Calculated properties

hexagonal YPdAl (P-62m) was studied in PET-MAD-S 1.6 (machine-learned potential), where its average volume per atom equals 20.1 Å³ per atom.
ZrHfBa₂O₆ (#123) was studied in r²SCAN, where its average volume per atom equals 14.7 Å³ per atom.
Within PBE, NiCoSi₂ (#26) is found to have an average volume per atom of 12.0 Å³ per atom.
Within PBEsol, Al₄RuOs (#12) is found to have an average volume per atom of 13.8 Å³ per atom.
RuCo2NiSi8 (Cmmm) was studied in PBEsol, where its average volume per atom equals 13.2 Å³ per atom.
Within PBE, Mn₆YSi₄Ge₂ (#191) is found to have an average volume per atom of 13.8 Å³ per atom.
Within MACE-MPA-0 (machine-learned potential), Sn₂Hf₄SiGeO₁₆ (#115) is found to have an average volume per atom of 12.5 Å³ per atom.
Within PET-MAD-S 1.6 (machine-learned potential), AlInN₂ (#156) is found to have an average volume per atom of 12.9 Å³ per atom.
BiInNi₂ (#31) was studied in PBEsol, where its average volume per atom equals 16.9 Å³ per atom.
Within PBEsol, NiRuSi₄ (#123) is found to have an average volume per atom of 13.9 Å³ per atom.
Si₃Ge₃N₈ (#166) was studied in revPBE, where its average volume per atom equals 9.5 Å³ per atom.
YAl3N4 (P3m1) was studied in PBE, where its average volume per atom equals 12.4 Å³ per atom.